Simulation summary

## rhombohedral Rb₃Na₃CaBr₈ in R-3m, #166
r²SCAN+rVV10 shifted to the HSE06 gap results
onset of direct absorption at 1 per μm: 5.53 eV
theoretical onset above band gap: 0.03 eV
onset of direct absorption at 10 per μm: 6.38 eV
direct absorption at 589 nm: 0.00 per μm
efficiency of an ideal solar cell 0.5 μm thick by direct absorption: 0.0 %

## Tl2AgI3 in R-3
r²SCAN+rVV10 shifted to the HSE06 gap results
onset of direct absorption at 1 per μm: 3.46 eV
theoretical onset above band gap: 0.38 eV
onset of direct absorption at 10 per μm: 3.60 eV
direct absorption at 589 nm: 0.00 per μm
efficiency of an ideal solar cell 0.5 μm thick by direct absorption: 1.3 %

## CuBe2GaS4 in I-42m
r²SCAN shifted to the HSE06 gap results
onset of direct absorption at 1 per μm: 3.65 eV
theoretical onset above band gap: 0.24 eV
onset of direct absorption at 10 per μm: 4.01 eV
direct absorption at 589 nm: 0.00 per μm
efficiency of an ideal solar cell 0.5 μm thick by direct absorption: 0.7 %

## monoclinic K₃Dy₂TmSe₆ in C2/m, #12
r²SCAN+rVV10 shifted to the HSE06 gap results
remark: 4f levels left out
onset of direct absorption at 1 per μm: 3.58 eV
theoretical onset above band gap: 0.85 eV
onset of direct absorption at 10 per μm: 3.67 eV
direct absorption at 589 nm: 0.00 per μm
efficiency of an ideal solar cell 0.5 μm thick by direct absorption: 0.7 %

## monoclinic RbSrNbO₄ in P2₁/m, #11
r²SCAN shifted to the HSE06 gap results
onset of direct absorption at 1 per μm: 5.97 eV
theoretical onset above band gap: 0.35 eV
onset of direct absorption at 10 per μm: 6.63 eV
direct absorption at 589 nm: 0.00 per μm
efficiency of an ideal solar cell 0.5 μm thick by direct absorption: 0.0 %

## CaLuO(BO3) in Pnma
r²SCAN shifted to the HSE06 gap results
onset of direct absorption at 1 per μm: 6.24 eV
theoretical onset above band gap: 0.15 eV
onset of direct absorption at 10 per μm: 7.77 eV
direct absorption at 589 nm: 0.00 per μm
efficiency of an ideal solar cell 0.5 μm thick by direct absorption: 0.0 %

## monoclinic C₁₅H₁₂N₂O₃ in P2₁, #4
r²SCAN+rVV10 shifted to the HSE06 gap results
onset of direct absorption at 1 per μm: 4.51 eV
theoretical onset above band gap: 0.03 eV
onset of direct absorption at 10 per μm: 4.61 eV
direct absorption at 589 nm: 0.00 per μm
efficiency of an ideal solar cell 0.5 μm thick by direct absorption: 0.0 %

## La3Mg2Sb3O14 in R-3m
r²SCAN shifted to the HSE06 gap results
onset of direct absorption at 1 per μm: 4.88 eV
theoretical onset above band gap: 0.25 eV
onset of direct absorption at 10 per μm: 5.64 eV
direct absorption at 589 nm: 0.00 per μm
efficiency of an ideal solar cell 0.5 μm thick by direct absorption: 0.0 %

## triclinic C₈H₈Cl₂O₄S in P-1, #2
r²SCAN+rVV10 shifted to the HSE06 gap results
onset of direct absorption at 1 per μm: 4.41 eV
theoretical onset above band gap: 0.07 eV
onset of direct absorption at 10 per μm: 6.30 eV
direct absorption at 589 nm: 0.00 per μm
efficiency of an ideal solar cell 0.5 μm thick by direct absorption: 0.0 %

## BaMg2Al2N4 in Cm
r²SCAN shifted to the HSE06 gap results
onset of direct absorption at 1 per μm: 3.76 eV
theoretical onset above band gap: 0.42 eV
onset of direct absorption at 10 per μm: 4.71 eV
direct absorption at 589 nm: 0.00 per μm
efficiency of an ideal solar cell 0.5 μm thick by direct absorption: 0.6 %

## Cs2NaIF6 in P-1
r²SCAN shifted to the HSE06 gap results
onset of direct absorption at 1 per μm: 5.07 eV
theoretical onset above band gap: 0.15 eV
onset of direct absorption at 10 per μm: 5.39 eV
direct absorption at 589 nm: 0.00 per μm
efficiency of an ideal solar cell 0.5 μm thick by direct absorption: 0.0 %

## Mg2FeI6 in C2/m
r²SCAN+U+rVV10 shifted to the HSE06 gap results
onset of direct absorption at 1 per μm: 3.36 eV
theoretical onset above band gap: 0.07 eV
onset of direct absorption at 10 per μm: 4.67 eV
direct absorption at 589 nm: 0.00 per μm
efficiency of an ideal solar cell 0.5 μm thick by direct absorption: 1.8 %

## tetragonal CsHF in I4/mmm, #139
r²SCAN+rVV10 shifted to the HSE06 gap results
onset of direct absorption at 1 per μm: 7.81 eV
theoretical onset above band gap: 0.45 eV
onset of direct absorption at 10 per μm: 7.97 eV
direct absorption at 589 nm: 0.00 per μm
efficiency of an ideal solar cell 0.5 μm thick by direct absorption: 0.0 %

## C8H14O12Sr2 in P21/c
r²SCAN+rVV10 shifted to the HSE06 gap results
onset of direct absorption at 1 per μm: 6.76 eV
theoretical onset above band gap: 0.17 eV
onset of direct absorption at 10 per μm: 7.45 eV
direct absorption at 589 nm: 0.00 per μm
efficiency of an ideal solar cell 0.5 μm thick by direct absorption: 0.0 %

## LiCaPuF8 in C2
r²SCAN shifted to the HSE06 gap results
onset of direct absorption at 1 per μm: 3.27 eV
theoretical onset above band gap: 0.07 eV
onset of direct absorption at 10 per μm: 4.54 eV
direct absorption at 589 nm: 0.00 per μm
efficiency of an ideal solar cell 0.5 μm thick by direct absorption: 1.8 %

## monoclinic EuH₂P₂O₇ in C2/c, #15
r²SCAN shifted to the HSE06 gap results
onset of direct absorption at 1 per μm: 4.44 eV
theoretical onset above band gap: 1.47 eV
onset of direct absorption at 10 per μm: 4.69 eV
direct absorption at 589 nm: 0.00 per μm
efficiency of an ideal solar cell 0.5 μm thick by direct absorption: 0.4 %

## monoclinic CsSrVO₄ in P2₁/m, #11
r²SCAN shifted to the HSE06 gap results
onset of direct absorption at 1 per μm: 5.78 eV
theoretical onset above band gap: 0.11 eV
onset of direct absorption at 10 per μm: 5.84 eV
direct absorption at 589 nm: 0.00 per μm
efficiency of an ideal solar cell 0.5 μm thick by direct absorption: 0.0 %

## tetragonal Na₄UMo₄O₁₆ in I4₁/a, #88
r²SCAN+U shifted to the HSE06 gap results
onset of direct absorption at 1 per μm: 3.03 eV
theoretical onset above band gap: 0.01 eV
onset of direct absorption at 10 per μm: 5.70 eV
direct absorption at 589 nm: 0.00 per μm
efficiency of an ideal solar cell 0.5 μm thick by direct absorption: 1.7 %

## monoclinic Ba₃SrY₈Cu₄O₂₀ in Pm, #6
r²SCAN shifted to the HSE06 gap results
onset of direct absorption at 1 per μm: 3.75 eV
theoretical onset above band gap: 0.16 eV
onset of direct absorption at 10 per μm: 3.79 eV
direct absorption at 589 nm: 0.00 per μm
efficiency of an ideal solar cell 0.5 μm thick by direct absorption: 0.4 %

## SrLaNiTaO6 in Cm
r²SCAN+U shifted to the HSE06 gap results
onset of direct absorption at 1 per μm: 4.51 eV
theoretical onset above band gap: 0.57 eV
onset of direct absorption at 10 per μm: 5.24 eV
direct absorption at 589 nm: 0.00 per μm
efficiency of an ideal solar cell 0.5 μm thick by direct absorption: 0.0 %

## monoclinic Li₄HfVO₆ in C2, #5
r²SCAN+U shifted to the HSE06 gap results
onset of direct absorption at 1 per μm: 3.12 eV
theoretical onset above band gap: 0.05 eV
onset of direct absorption at 10 per μm: 4.76 eV
direct absorption at 589 nm: 0.00 per μm
efficiency of an ideal solar cell 0.5 μm thick by direct absorption: 1.4 %

## SrBe2N2 in I4/mcm
r²SCAN shifted to the HSE06 gap results
onset of direct absorption at 1 per μm: 4.02 eV
theoretical onset above band gap: 0.95 eV
onset of direct absorption at 10 per μm: 4.16 eV
direct absorption at 589 nm: 0.00 per μm
efficiency of an ideal solar cell 0.5 μm thick by direct absorption: 1.1 %

## C9H15NO8 in P21
r²SCAN+rVV10 shifted to the HSE06 gap results
onset of direct absorption at 1 per μm: 4.33 eV
theoretical onset above band gap: 0.00 eV
onset of direct absorption at 10 per μm: 4.35 eV
direct absorption at 589 nm: 0.00 per μm
efficiency of an ideal solar cell 0.5 μm thick by direct absorption: 0.0 %

## monoclinic Tl₂Ti₂O₅ in C2/m, #12
r²SCAN shifted to the HSE06 gap results
onset of direct absorption at 1 per μm: 3.36 eV
theoretical onset above band gap: 0.03 eV
onset of direct absorption at 10 per μm: 4.15 eV
direct absorption at 589 nm: 0.00 per μm
efficiency of an ideal solar cell 0.5 μm thick by direct absorption: 1.9 %